Calculated properties

β-trisilicon tetranitride (space group P63/m), v_N-Hf_Si, charge -2, spin 1/2, on the N site with 3 Si at a mean 1.74 Å, about Cs symmetry, nucleus: Si with 4 N at 1.68 to 1.75 Å, 3.29 Å from the atom with the most spin
functional: PBEsol on HSE06 geometries
remark: the isotropic part lacks core polarization
isotropic ²⁹Si hyperfine parameter A_iso: -44.7 MHz
²⁹Si dipolar hyperfine coupling T (A∥ = a_iso + 2T): -1.70 MHz